Mg7Fe2O9 [C2/m]; r2SCAN+U; bulk modulus 169 GPa
CuAlSn2P4 [I-4]; r2SCAN meta-GGA; net magnetic moment 0.00 μB per atom
α-Al$_2$BaGe$_2$(0 0 1) surface; r2SCAN meta-GGA (remark: on (001), nearest to Al and Ge); barrier to splitting gaseous NH3 in r2SCAN 0.16 eV; barrier to splitting adsorbed NH3 in r2SCAN 0.84 eV; transition-state energy for splitting NH3 in r2SCAN 0.16 eV; energy of NH3's fragments side by side in r2SCAN -1.14 eV
Al$_2$Cu$_3$Y [#191]; r2SCAN meta-GGA; net magnetic moment 0.00 μB per atom
BeGa$_2$O$_4$ [#62], F substituting for O; a hydrogen-like model (on r2SCAN's band mass) (remark: a hydrogen-like estimate); dopant donor level below the conduction-band bottom, by HSE06 0.04 eV; defect's deepest level by HSE06, from the nearer band edge 0.04 eV
BiCuS2 [Pnma]; HSE06 hybrid DFT; calculated least direct gap 1.48 eV [measured: band gap 1.65 eV (approximate value)]
CInZr$_2$ [#166]; r2SCAN meta-GGA; volume 18.4 Å³ per atom
Ga$_4$Hg$_4$InKS$_6$Se$_6$(1 -1 0) surface [#1]; r2SCAN meta-GGA; surface energy 0.29 J/m²
AlO$_3$Y [#185]; HSE06 hybrid DFT; calculated least direct gap 5.69 eV
Zr12Co15Al32 [R-3m]; r2SCAN meta-GGA; volume 14.8 Å³ per atom
Mg$_{23}$Nd$_3$Y$_3$ [#160]; r2SCAN meta-GGA (remark: 4f moments left out); net magnetic moment 0.00 μB per atom
CoGa$_5$Ti(1 1 2) surface [#123], no spin; r2SCAN meta-GGA; surface energy 1.04 J/m²
Cs6AlSb3 [P21/m]; r2SCAN+rVV10; density 4.54 g/cm³; energy above competing phases -51 meV/atom; cohesive energy 2.32 eV/atom
Ni$_3$Pt [#194]; r2SCAN meta-GGA; largest atomic moment 0.88 μB; magnetisation 0.69 T; size of the spin polarisation at Fermi level 69 %; lead of parallel spins over the best other order 48 meV per magnetic atom [measured: Ni0.75Pt0.25 (alloy): saturation moment per atom 0.44 μB]
BaKO$_6$ScW [#129]; r2SCAN meta-GGA; volume 13.3 Å³ per atom
NiSi$_3$Zr$_3$ [#62], no spin; r2SCAN meta-GGA; formation energy -0.67 eV per atom
HfO$_4$Rb$_2$Sr [#13]; r2SCAN+rVV10; volume 16.9 Å³ per atom
InNiTb [#189]; r2SCAN meta-GGA (remark: 4f moments left out); net magnetic moment 0.00 μB per atom
TlRh2O4 [P21/m]; r2SCAN meta-GGA; density 7.56 g/cm³; energy above competing phases -2 meV/atom; cohesive energy 4.37 eV/atom; states at Fermi level 0.43 per eV per atom
Mg2ZnTe3O12 [C2/m]; HSE06 hybrid DFT; volume 11.7 Å³ per atom
Ca$_2$F$_7$Rb$_3$ [#139]; a fit to the RPA's screening (on r2SCAN's bands); inverse range of the screening 1.41 Å⁻¹
MgNi$_4$O$_8$ [#166]; r2SCAN+U+rVV10; volume 10.2 Å³ per atom
BaLa47Ni15C [Cm]; r2SCAN meta-GGA; density 6.40 g/cm³; energy above competing phases 24 meV/atom; cohesive energy 4.27 eV/atom; states at Fermi level 0.98 per eV per atom
Ba3Ir [P63/mcm]; r2SCAN+D3 (remark: the magnetic order is undecided); net magnetic moment 0.07 μB per atom
Sb2SiTe4 [R-3m]; rev-vdW-DF2; net magnetic moment 0.00 μB per atom
Cr$_3$Lu$_2$O$_{12}$ [#70]; HSE06 hybrid DFT; calculated band gap 3.29 eV
Ir$_2$Pt$_4$Rh [#166]; r2SCAN meta-GGA; calculated band gap 0.00 eV
B$_{10}$Hf$_7$N$_2$(10-13) surface [#187]; DFT (PBEsol); surface energy 3.45 J/m²
Rh$_2$Se$_4$Zn [#227]; HSE06 hybrid DFT; calculated least direct gap 1.50 eV; calculated band gap with spin-orbit coupling 1.18 eV
K$_3$SnTe$_3$ [#12]; r2SCAN+rVV10; formation energy -0.98 eV per atom
Al$_4$La$_3$ [#63]; r2SCAN meta-GGA; bulk modulus 49 GPa
MgN$_4$Re$_2$ [#58]; HSE06 hybrid DFT; calculated least direct gap 2.64 eV; calculated band gap with spin-orbit coupling 0.82 eV